DFT results

Q: What does ensemble Monte Carlo (on r2SCAN's valleys corrected by HSE06, with an input set by hand) give for TlGaP2 (I-42d, no. 122) (bands: hse06, direction: fastest, kelvin: 300, field: 20, length: 50, mass: 0.1) (remark: with an input chosen by hand)?
A: The average electron velocity over the first 50 nm at 20 kV/cm is 1.77 10⁷ cm/s and the MC-simulated electron mobility μ_n along the applied field is 2800 cm² V⁻¹ s⁻¹.

Task: estimate the ensemble Monte Carlo (on r2SCAN's valleys corrected by HSE06) result for Ag2In4Se7 (C2, no. 5) (bands: hse06, direction: fastest, kelvin: 300, field: 20, length: 50).
Answer: average electron velocity over the first 50 nm at 20 kV/cm 1.34 10⁷ cm/s and MC-simulated electron mobility μ_n along the applied field 1200 cm² V⁻¹ s⁻¹

Task: estimate the ensemble Monte Carlo (on r2SCAN's valleys corrected by HSE06) result for defect chalcopyrite mercury indium selenide (bands: hse06, direction: fastest, kelvin: 300, field: 20, length: 50).
Answer: average electron velocity over the first 50 nm at 20 kV/cm 1.10 10⁷ cm/s and MC-simulated electron mobility μ_n along the applied field 840 cm² V⁻¹ s⁻¹